DFT results

| crystal | space group | method | formation energy [eV/atom] |
|---|---|---|---|
| Gd3Sc2Al3O12 | P1, No. 1 | r²SCAN | -3.59 |
| Sc5Sn | Cmcm | r²SCAN | -0.31 |
| NaNb3O8 | Pmmn, No. 59 | HSE | -2.69 |
| BiIr2O6 | P-31m, No. 162 | r²SCAN | -0.94 |
| SrLaGaO4 | P212121 | HSE | -2.82 |
| Ti3MoIr2 | P-3m1, No. 164 | r²SCAN | -0.86 |
| TlSe-type In0.5Ga0.5Te | I4/mcm, No. 140 | r²SCAN | -0.36 |
| Li3Ti2V3O10 | P-1, No. 2 | HSE | -2.76 |
| Ti4InN | Cmcm, No. 63 | r²SCAN | -0.80 |
| Ba2YTi3O8 | P4/mmm, No. 123 | r²SCAN | -3.31 |
| MnTh4O4Se5 | C2/m, No. 12 | r²SCAN | -2.79 |
| AgCuHgSnSe4 | I-4 | r²SCAN | -0.30 |
| MgSbF5 | C2/c, No. 15 | r²SCAN+rVV10 | -3.02 |
| SrAl2S4 | Cccm | r²SCAN | -1.69 |
| GdCrTeO6 | P-31c, No. 163 | r²SCAN | -2.34 |
| Ce2Te5 | Cmcm, No. 63 | r²SCAN+rVV10 | -1.32 |
| CaAg2Se2 | P-3m1 | rev-vdW-DF2 | -0.85 |
| AgSc7Hf16N16 | Fmmm, No. 69 | r²SCAN | -1.49 |
| Sr24V15SbO64 | R3m, No. 160 | r²SCAN | -3.07 |
| defect chalcopyrite HgAl2Se4 | I-4, No. 82 | r²SCAN+rVV10 | -0.81 |
| Ba7HoCu16O16 | I-42m, No. 121 | r²SCANh | -1.52 |
| Ba5Si8O21 | C2/c, No. 15 | r²SCAN+rVV10 | -3.23 |
| YHf15Ti16Al16 | P-3m1, No. 164 | r²SCAN | -0.33 |
| Ra2Ti3Ta4O18 | P2_1/c, No. 14 | r²SCAN | -3.28 |